[HSE06@PBE] Ga2TeSe (space group #160), isolated sheet, 3 layers (remark: doubtful): ionization potential = 5.67 eV
[LDA] InCr2FeO4Cl4, isolated sheet (remark: not the ground state; doubtful): E_vac − EF = 6.27 eV
[SCAN] SnGeO4(010) (space group #14), 9.3 Å film (remark: doubtful: it includes the strain energy of another functional's geometry): surface energy γ = 1.36 J/m^2
[EAM (force field)] FePt2Ni4 (space group #166) (remark: without LO-TO splitting): highest Γ-point phonon frequency = 304 1/cm
[PET-OMat-S (machine-learned potential)] LaYRe4Si2C2 (space group #38): Debye temperature from elastic constants = 332.5 K
[PET-OMAD-S (machine-learned potential)] W3Mo (space group P21/m): E_form = 0.00 eV atom⁻¹
[GGA-PBE] ZrRuN2(11-20) (space group #166), 10.0 Å film: E_vac − EF = 4.01 eV
[GGA-PBEsol] AgInSn(11-20) (space group #156), 8.7 Å film: surface energy γ = 0.54 J/m^2
[HSE03] chalcopyrite ZnSiAs2(110), 5.9 Å film: calculated lowest direct bandgap = 0.432 eV [measured: bulk ZnSiAs2 (chalcopyrite, I-42d): smallest direct gap = 2.13 eV (298 K)]
[HSE06@PBE] Mg3CdZn2O6 (space group #156), neutral vacant O site (Va(O)) (next to 1 Mg and 3 Zn), 36-atom cell: calculated largest spacing between adjacent energy levels near the Fermi level = 1.423 eV, calculated gap between the highest occupied and lowest unoccupied levels = 1.423 eV
[TPSS] TaNbN2 (space group Pm): calculated band-gap energy = 0.00 eV
[GGA-PBE] NaI(110) (space group #225), 4.5 Å film (remark: doubtful: it includes the strain energy of another functional's geometry): surface energy γ = 0.15 J/m^2
[GGA-PBEsol] demicheleite-(I) (BiSI), (010) face, 6.2 Å film: ionization potential = 5.49 eV [measured: BiSI (Pnma): ionisation energy = 6.1 eV (approximate; BiOI contamination observed on sample surface)]
[GGA-PBEsol] Fe5Co2Ni3 (space group P2/m), (110) surface, 8.5 Å film: surface energy γ = 2.86 J/m^2
[HSE06@PBE] zinc-blende InP (space group F-43m), (110) surface, 12.5 Å film: ionization potential = 5.58 eV [measured: ionisation energy = 5.69 eV (zincblende, (110) face, 300 K, photoemission)]
[SCAN] In4AsSb3 (space group #38), substitutional Cd on the In site (Cd(In)) (next to 2 As and 2 Sb), 25% Cd: calculated gap between the highest occupied and lowest unoccupied levels = 0.000 eV
[GGA-PBE] WMoN2 (space group #156), neutral vacant W site (Va(W)), 36-atom cell: mean outward relaxation of the nearest neighbours around the defect = 0.056 angstrom, maximum displacement of a host atom from its unrelaxed position = 0.290 angstrom
[revTPSS] 2H-WTe2 (space group #194), isolated sheet, 1 layer: hole effective mass mh* harmonically averaged over directions = 0.428 mₑ
[LDA] ZrTiC2 (space group #123): density of states within about 0.4 eV of the Fermi energy = 0.167 states/eV per atom
[GGA-PBEsol] GeSiO4 (space group #5), substitutional Sb on the Ge site (Sb(Ge)), 1 in 6: total spin magnetic moment of the cell = 1 μB, maximum atom-resolved spin moment = 0.201 μB
[GGA-PBEsol] NiSi2 (space group #71), substitutional As on the Si site (As(Si)), under +2% of biaxial strain in the (110) plane, 1 in 16: density of states within about 0.4 eV of the Fermi energy = 0.293 states/eV per atom
[GGA-PBEsol] CoCuSi4 (space group R-3m), (11-20) surface, 5.8 Å film: E_vac − EF = 5.00 eV
[rSCAN] HfSe (space group P-6m2): calculated band-gap energy = 0.00 eV
[PW91] TaNbC (space group #12), under +1.5% of biaxial strain in the (11-20) plane: calculated gap between the highest occupied and lowest unoccupied levels = 0.000 eV
[GGA-PBEsol] SiSn(100) (space group #25), 10.5 Å film, hydrogen-capped: surface formation energy with respect to the bulk and H2 molecules = 0.228 J/m^2
[rVV10] PtMo3Te2Se6 (space group #6): V/N = 23.1 Å³ per atom
[PBE0@PBE] HfSiN2O (space group #8): calculated band-gap energy = 5.24 eV
[SevenNet-0+D3(BJ) (machine-learned potential)] rocksalt CsCl, substitutional Te on the Cl site (Te(Cl)), 1 in 16: ΔE_sub = 3.33 eV
[EAM (force field)] Fe2CoCu (space group #47): K0 = 132 GPa
[HSE] WMoSe4 (space group #51), isolated sheet, 1 layer: electron affinity = 3.52 eV
[GGA-PBEsol] Ag2Cr3Se5STe (space group #157) (remark: doubtful): density of states within about 0.4 eV of the Fermi energy = 0.535 states/eV per atom, degree of spin polarisation around EF = 57.67 %
[HSE06@PBE] GeSi13 (space group #8), neutral Ge antisite on the Si site (Ge(Si)) (site 3 of 13), 42-atom cell: calculated largest spacing between adjacent energy levels near the Fermi level = 1.141 eV, calculated gap between the highest occupied and lowest unoccupied levels = 1.141 eV